Relaxed structures from a DFT study of SiHI2 adsorbed on Si-terminated tetragonal WSi2(112) precovered with 4.8 CH3 per nm²

They can include metastable forms and reference structures, such as a clean host or a free molecule. Learned potentials proposed many of the starting structures, and made any amorphous part.

A slab (C6H19I2Si61W24), relaxed in rev-vdW-DF2 with the first 48 atoms held:
112
Lattice="12.8777 0 0 -3.2607 9.6582 0 0 0 25" pbc="T T F"
Si 3.079 3.092 6
Si 9.518 3.092 6
Si -0.154 6.311 6
Si 6.285 6.311 6
Si 3.051 9.531 6
Si 9.49 9.531 6
Si 5.51 2.3 6.67
Si 11.949 2.3 6.67
Si 2.276 5.519 6.67
Si 8.715 5.519 6.67
Si -0.957 8.739 6.67
Si 5.482 8.739 6.67
W 1.479 1.485 7.322
W 7.918 1.485 7.322
W 4.685 4.705 7.322
W 11.124 4.705 7.322
W 1.451 7.924 7.322
W 7.89 7.924 7.322
Si 3.887 0.671 7.973
Si 10.326 0.671 7.973
Si 0.654 3.89 7.973
Si 7.093 3.89 7.973
Si 3.86 7.109 7.973
Si 10.299 7.109 7.973
Si 3.085 3.098 8.643
Si 9.524 3.098 8.643
Si -0.148 6.317 8.643
Si 6.29 6.317 8.643
Si 3.057 9.537 8.643
Si 9.496 9.537 8.643
W 5.493 2.283 9.294
W 11.932 2.283 9.294
W 2.26 5.503 9.294
W 8.699 5.503 9.294
W -0.973 8.722 9.294
W 5.465 8.722 9.294
Si 1.462 1.468 9.946
Si 7.901 1.468 9.946
Si 4.668 4.688 9.946
Si 11.107 4.688 9.946
Si 1.435 7.907 9.946
Si 7.874 7.907 9.946
Si 3.893 0.676 10.616
Si 10.332 0.676 10.616
Si 0.66 3.896 10.616
Si 7.099 3.896 10.616
Si 3.866 7.115 10.616
Si 10.304 7.115 10.616
W -0.141 6.318 11.247
W 3.097 3.099 11.262
W 9.529 3.073 11.271
W 6.297 6.317 11.271
W 3.045 9.54 11.256
W 9.478 9.543 11.278
Si 5.519 2.3 11.912
Si 11.933 2.291 11.908
Si 2.285 5.504 11.889
Si 8.69 5.49 11.923
Si -0.943 8.737 11.881
Si 5.385 8.836 11.854
Si 8.056 7.859 12.568
Si 4.707 4.713 12.701
Si 1.461 1.452 12.812
Si 11.115 4.665 12.783
Si 1.419 7.89 12.761
Si 7.865 1.441 12.885
W 3.901 0.679 13.123
W 0.681 3.904 13.111
W 3.841 7.091 13.147
W 10.368 7.12 13.125
W 7.116 3.897 13.19
W 10.35 0.697 13.289
Si 3.069 3.067 13.85
Si -0.178 6.255 13.846
Si 9.514 3.057 13.868
Si 6.14 7.925 13.892
Si 2.988 9.418 13.903
Si 9.501 9.445 13.914
Si -0.603 2.203 14.525
Si 9.024 5.394 14.528
Si 2.219 5.601 14.519
Si -0.844 8.754 14.516
Si 5.581 2.204 14.555
Si 5.939 5.692 14.618
Si 9.537 0.329 15.691
H 5.012 9.208 15.947
C 5.378 2.027 16.447
C -0.32 2.4 16.389
C 9.385 5.547 16.383
C 2.075 5.61 16.424
C -0.809 8.725 16.414
H 0.776 2.397 16.52
C 5.517 5.587 16.46
H 4.753 4.814 16.621
H 10.291 4.953 16.582
H 9.599 6.603 16.587
H 4.305 1.944 16.679
H -0.69 3.389 16.699
H 1.014 5.566 16.713
H 0.224 8.534 16.746
H 2.148 0.053 16.801
H 5.877 1.105 16.783
H 2.526 6.521 16.842
H 5.135 6.549 16.828
H -1.474 7.959 16.839
H 2.579 4.736 16.864
H 12.114 1.629 17.03
H 5.814 2.864 17.004
H 6.408 5.316 17.045
H 8.588 5.202 17.053
I 7.802 8.639 17.229
I 8.956 2.235 17.274

A slab (C6H19I2Si61W24), relaxed in rev-vdW-DF2 with the first 48 atoms held:
112
Lattice="12.8777 0 0 -3.2607 9.6582 0 0 0 25" pbc="T T F"
Si 3.079 3.092 6
Si 9.518 3.092 6
Si -0.154 6.311 6
Si 6.285 6.311 6
Si 3.051 9.531 6
Si 9.49 9.531 6
Si 5.51 2.3 6.67
Si 11.949 2.3 6.67
Si 2.276 5.519 6.67
Si 8.715 5.519 6.67
Si -0.957 8.739 6.67
Si 5.482 8.739 6.67
W 1.479 1.485 7.322
W 7.918 1.485 7.322
W 4.685 4.705 7.322
W 11.124 4.705 7.322
W 1.451 7.924 7.322
W 7.89 7.924 7.322
Si 3.887 0.671 7.973
Si 10.326 0.671 7.973
Si 0.654 3.89 7.973
Si 7.093 3.89 7.973
Si 3.86 7.109 7.973
Si 10.299 7.109 7.973
Si 3.085 3.098 8.643
Si 9.524 3.098 8.643
Si -0.148 6.317 8.643
Si 6.29 6.317 8.643
Si 3.057 9.537 8.643
Si 9.496 9.537 8.643
W 5.493 2.283 9.294
W 11.932 2.283 9.294
W 2.26 5.503 9.294
W 8.699 5.503 9.294
W -0.973 8.722 9.294
W 5.465 8.722 9.294
Si 1.462 1.468 9.946
Si 7.901 1.468 9.946
Si 4.668 4.688 9.946
Si 11.107 4.688 9.946
Si 1.435 7.907 9.946
Si 7.874 7.907 9.946
Si 3.893 0.676 10.616
Si 10.332 0.676 10.616
Si 0.66 3.896 10.616
Si 7.099 3.896 10.616
Si 3.866 7.115 10.616
Si 10.304 7.115 10.616
W 9.523 3.101 11.246
W 6.283 6.31 11.227
W 3.089 3.101 11.254
W -0.147 6.323 11.256
W 3.061 9.539 11.26
W 9.496 9.539 11.258
Si 5.511 2.311 11.903
Si 11.952 2.3 11.879
Si 2.288 5.519 11.896
Si 8.683 5.53 11.901
Si -0.958 8.742 11.888
Si 5.478 8.72 11.897
Si 1.447 1.459 12.822
Si 7.896 1.458 12.79
Si 4.716 4.739 12.775
Si 11.088 4.677 12.789
Si 1.428 7.903 12.798
Si 7.85 7.863 12.81
W 3.906 0.69 13.13
W 10.361 0.695 13.136
W 0.67 3.915 13.118
W 10.314 7.13 13.14
W 7.126 3.922 13.152
W 3.871 7.133 13.154
Si 9.477 3.043 13.849
Si 3.054 3.073 13.836
Si -0.196 6.283 13.858
Si 3.022 9.488 13.881
Si 9.446 9.491 13.872
Si 6.102 6.087 14.43
Si 5.708 8.575 14.409
Si 5.591 2.281 14.531
Si 11.929 2.44 14.496
Si 8.79 5.535 14.511
Si 2.26 5.585 14.527
Si -0.933 8.813 14.514
C 5.782 5.814 16.296
C 5.401 2.21 16.425
C 11.979 2.624 16.383
C 2.103 5.448 16.418
C 9.068 5.374 16.386
C -0.924 8.796 16.414
H 5.834 4.748 16.548
H 10.134 5.143 16.54
H 8.758 1.243 16.579
H -0.85 3.702 16.608
H 4.801 6.213 16.586
Si 5.578 9.402 16.62
H 5.003 1.231 16.726
H 1.25 4.806 16.679
H 2.103 0.147 16.789
H 0.016 2.154 16.778
H 4.693 2.986 16.757
H 8.458 4.578 16.837
H -1.655 8.083 16.822
H 0.085 8.528 16.769
H 11.111 2.186 16.89
H 6.363 2.372 16.935
H 3.015 5.015 16.856
H 6.542 6.333 16.898
H 8.853 6.328 16.89
H 1.962 6.447 16.859
I 7.722 8.95 17.842
I 3.701 8.733 18.141

A slab (C6H19I2Si61W24), relaxed in rev-vdW-DF2 with the first 48 atoms held:
112
Lattice="12.8777 0 0 -3.2607 9.6582 0 0 0 25" pbc="T T F"
Si 3.079 3.092 6
Si 9.518 3.092 6
Si -0.154 6.311 6
Si 6.285 6.311 6
Si 3.051 9.531 6
Si 9.49 9.531 6
Si 5.51 2.3 6.67
Si 11.949 2.3 6.67
Si 2.276 5.519 6.67
Si 8.715 5.519 6.67
Si -0.957 8.739 6.67
Si 5.482 8.739 6.67
W 1.479 1.485 7.322
W 7.918 1.485 7.322
W 4.685 4.705 7.322
W 11.124 4.705 7.322
W 1.451 7.924 7.322
W 7.89 7.924 7.322
Si 3.887 0.671 7.973
Si 10.326 0.671 7.973
Si 0.654 3.89 7.973
Si 7.093 3.89 7.973
Si 3.86 7.109 7.973
Si 10.299 7.109 7.973
Si 3.085 3.098 8.643
Si 9.524 3.098 8.643
Si -0.148 6.317 8.643
Si 6.29 6.317 8.643
Si 3.057 9.537 8.643
Si 9.496 9.537 8.643
W 5.493 2.283 9.294
W 11.932 2.283 9.294
W 2.26 5.503 9.294
W 8.699 5.503 9.294
W -0.973 8.722 9.294
W 5.465 8.722 9.294
Si 1.462 1.468 9.946
Si 7.901 1.468 9.946
Si 4.668 4.688 9.946
Si 11.107 4.688 9.946
Si 1.435 7.907 9.946
Si 7.874 7.907 9.946
Si 3.893 0.676 10.616
Si 10.332 0.676 10.616
Si 0.66 3.896 10.616
Si 7.099 3.896 10.616
Si 3.866 7.115 10.616
Si 10.304 7.115 10.616
W 3.097 3.113 11.246
W -0.147 6.321 11.241
W 9.483 9.526 11.231
W 9.523 3.1 11.25
W 6.295 6.32 11.254
W 3.061 9.541 11.268
Si 5.506 2.301 11.877
Si 11.978 2.267 11.891
Si 2.277 5.519 11.881
Si 8.709 5.535 11.893
Si 5.494 8.736 11.899
Si -0.993 8.772 11.889
Si 7.905 1.462 12.782
Si 4.657 4.686 12.784
Si 11.095 4.678 12.766
Si 1.416 7.899 12.79
Si 7.92 7.956 12.795
W 3.897 0.688 13.141
W 10.352 0.706 13.149
Si 1.337 1.342 13.059
W 0.672 3.91 13.134
W 7.117 3.911 13.138
W 3.875 7.13 13.132
W 10.335 7.134 13.137
Si 3.007 3.048 13.841
Si 9.471 3.069 13.848
Si -0.189 6.257 13.832
Si 6.258 6.284 13.839
Si 3.023 9.501 13.882
Si 9.356 9.394 14.329
Si 5.478 2.38 14.445
Si 11.922 2.411 14.496
Si 8.809 5.53 14.516
Si 2.259 5.643 14.509
Si -0.834 8.686 14.5
Si 5.521 8.778 14.526
C 9.135 9.182 16.23
C 11.881 2.711 16.376
C 8.791 5.482 16.416
C 2.212 5.777 16.399
C -0.588 8.53 16.378
C 5.497 8.568 16.418
H -1.236 3.778 16.52
H 9.402 8.162 16.535
H 8.095 9.386 16.513
H 0.494 8.44 16.563
Si 5.311 2.967 16.718
H 1.998 6.827 16.656
H 6.31 7.888 16.719
H 4.542 8.131 16.746
H 0.161 0.22 16.786
H -0.003 2.53 16.814
H 5.434 4.458 16.84
H 8.403 4.525 16.792
H 3.197 5.524 16.82
H 9.813 5.63 16.802
H 8.158 6.292 16.81
H -1.104 7.651 16.792
H 11.129 2.102 16.898
H 1.452 5.128 16.856
H -0.927 9.434 16.901
H 5.639 9.533 16.923
I 3.183 2.424 17.912
I 7.19 2.073 18.09

A slab (C6H18Si60W24), relaxed in rev-vdW-DF2 with the first 48 atoms held:
108
Lattice="12.8777 0 0 -3.2607 9.6582 0 0 0 25" pbc="T T F"
Si 3.079 3.092 6
Si 9.518 3.092 6
Si -0.154 6.311 6
Si 6.285 6.311 6
Si 3.051 9.531 6
Si 9.49 9.531 6
Si 5.51 2.3 6.67
Si 11.949 2.3 6.67
Si 2.276 5.519 6.67
Si 8.715 5.519 6.67
Si -0.957 8.739 6.67
Si 5.482 8.739 6.67
W 1.479 1.485 7.322
W 7.918 1.485 7.322
W 4.685 4.705 7.322
W 11.124 4.705 7.322
W 1.451 7.924 7.322
W 7.89 7.924 7.322
Si 3.887 0.671 7.973
Si 10.326 0.671 7.973
Si 0.654 3.89 7.973
Si 7.093 3.89 7.973
Si 3.86 7.109 7.973
Si 10.299 7.109 7.973
Si 3.085 3.098 8.643
Si 9.524 3.098 8.643
Si -0.148 6.317 8.643
Si 6.29 6.317 8.643
Si 3.057 9.537 8.643
Si 9.496 9.537 8.643
W 5.493 2.283 9.294
W 11.932 2.283 9.294
W 2.26 5.503 9.294
W 8.699 5.503 9.294
W -0.973 8.722 9.294
W 5.465 8.722 9.294
Si 1.462 1.468 9.946
Si 7.901 1.468 9.946
Si 4.668 4.688 9.946
Si 11.107 4.688 9.946
Si 1.435 7.907 9.946
Si 7.874 7.907 9.946
Si 3.893 0.676 10.616
Si 10.332 0.676 10.616
Si 0.66 3.896 10.616
Si 7.099 3.896 10.616
Si 3.866 7.115 10.616
Si 10.304 7.115 10.616
W 6.283 6.307 11.234
W 3.089 3.1 11.269
W 9.524 3.093 11.258
W -0.145 6.32 11.256
W 3.057 9.537 11.255
W 9.486 9.537 11.264
Si 5.513 2.308 11.903
Si 11.946 2.297 11.886
Si 2.288 5.51 11.898
Si 8.683 5.517 11.905
Si -0.952 8.741 11.884
Si 5.44 8.75 11.871
Si 4.708 4.728 12.737
Si 7.938 7.881 12.657
Si 1.454 1.458 12.828
Si 7.887 1.459 12.823
Si 11.093 4.677 12.78
Si 1.425 7.897 12.782
W 3.908 0.685 13.131
W 0.664 3.908 13.133
W 10.326 7.129 13.138
W 10.364 0.694 13.166
W 7.118 3.929 13.158
W 3.871 7.122 13.165
Si 3.064 3.07 13.867
Si 9.493 3.053 13.862
Si -0.199 6.276 13.856
Si 3.015 9.46 13.877
Si 9.471 9.484 13.875
Si 5.946 8.359 14.2
Si 5.655 2.224 14.526
Si 12.021 2.346 14.514
Si 8.832 5.506 14.508
Si 2.22 5.613 14.524
Si 6.038 5.947 14.485
Si -0.911 8.799 14.506
C 5.6 5.734 16.332
C 5.703 2.053 16.426
C 12.015 2.303 16.416
H 4.827 4.958 16.416
C 9.069 5.457 16.401
C 2.05 5.613 16.427
C -0.923 8.779 16.409
H 10.153 5.377 16.59
H 6.745 1.863 16.732
H 1.043 5.271 16.711
H 5.189 6.667 16.747
H 2.136 0.137 16.783
H 5.075 1.213 16.757
H 11.326 1.539 16.805
H 0.157 2.094 16.777
H 11.716 3.29 16.802
H 2.214 6.629 16.82
H -1.68 8.089 16.809
H 0.071 8.475 16.774
H 5.366 2.972 16.924
H 8.558 4.608 16.878
H 2.785 4.943 16.895
H 6.464 5.422 16.934
H 8.72 6.398 16.854
